Computed values

gaseous FeOCl2 (name: dichlorooxoiron) was studied in G0W0@ωB97X-D3(BJ)//ωB97X-D3(BJ) (remark: not checked against measurements), where its binding energy of occupied level 19 (counted from the highest, with levels of like energy grouped) equals 16.7 eV, its binding energy of occupied level 20 (counted from the highest, with levels of like energy grouped) equals 25.3 eV, its binding energy of occupied level 21 (counted from the highest, with levels of like energy grouped) equals 29.2 eV and its binding energy of occupied level 22 (counted from the highest, with levels of like energy grouped) equals 30.2 eV.